Computed values

compound  system  method  remark  result
clean Ru(0001) single-crystal surface  ordered monolayer of the carboxylic acid C8H8O2 (R-COOH → RCOO* + ½ H2, R = benzyl), 3.97 molecules/nm², 2 per cell  r2SCAN+rVV10 on rev-vdW-DF2 geometries  not checked against measurements  ΔE<sub>rxn</sub> per molecule (vs uncoated surface + gas, negative if favourable) -2.16 eV; substrate work function before coating 5.17 eV
Al(CH<sub>3</sub>)<sub>3</sub>* → Al(CH<sub>3</sub>)<sub>2</sub>* + CH<sub>3</sub>* on Al/Rh-terminated RhAl(110) with 15.8 Rh/nm² preadsorbed  supercell area of 1.01 nm²  optB88-vdW//rev-vdW-DF2  the same calculation in rev-vdW-DF2 missed its lab check on clean surfaces' barriers; an adsorbed state may be short-lived; only an estimate, as no saddle converged; further bonds break past the saddle  reverse barrier referenced to the products adsorbed separately 0.06 eV
Si on Ga's site with added H near the interface of Si3N4 on the polar faces of GaN  0.8 Å from the Si<sub>3</sub>N<sub>4</sub>/Ga-face GaN(0001) interface (interface 1), on the GaN side  HSE06  one site in one model; not checked against measurements  E<sub>b</sub> (positive = bound) vs. H_i at 4.9 Å depth in GaN, E<sub>F</sub> = E<sub>CBM</sub> of GaN 2.02 eV
excess hydrogen atom in a-TaC  no ZPVE, mean of per-cell values  RPBE on rescaled r2SCAN geometries  not checked against measurements; the glass itself settled at a site, which makes this unsure; a learned potential made the glass  solution energy E<sub>s</sub> per dissolved atom at the energetically preferred site, from H<sub>2</sub> gas -0.23 eV
α-Ga<sub>2</sub>O<sub>3</sub> (R-3c) with H/(H+O) = 2.08% (1.3×10²¹ cm⁻³)  non-SOC calculation, ordered array of neutral impurities, host at its undoped r2SCAN lattice constants  r²SCAN  not checked against measurements  ΔE<sub>V</sub> on doping (host-core aligned) -0.041 eV; spectral weight retained by the valence band edge 93 %; H character of the VBM 0.1 %; ΔE<sub>CBM</sub> (doped minus undoped, host cores aligned) 0.148 eV; spectral weight retained by the conduction band edge 94 %; atom-projected weight of H at the conduction band edge E<sub>C</sub> 1.5 %
baddeleyite-type hafnium dioxide  C<sub>O</sub>–W<sub>Hf</sub> center, charge 0, on the O site with 3 Hf at 2.04 to 2.14 Å, atom: C with 1 W at 1.77 Å and 2 Hf at 2.20 to 2.26 Å, part of the defect  HSE06 ΔSCF on r2SCAN geometries  such values missed their lab check  C 1s binding energy minus that of interstitial carbon in charge state +4 -10.33 eV
baddeleyite (zirconium oxide)  Au<sub>Zr</sub> defect, μ<sub>tot</sub>(q = 0) = 1 μB, μ<sub>tot</sub>(q = -1) = 0 μB  r²SCAN  one charge is never the lowest (negative U)  mass-weighted atomic displacement between the relaxed 0 and -1 charge states 2.56 amu^½ Å; largest atomic displacement between the 0 and -1 charge states 0.24 Å
the reaction CNH* → NH* + C* on Si-terminated HfSi(210) (axes b < c < a)  -  optB88-vdW//rev-vdW-DF2  not checked against measurements; the surface itself rearranges  reaction energy with each species adsorbed separately -0.72 eV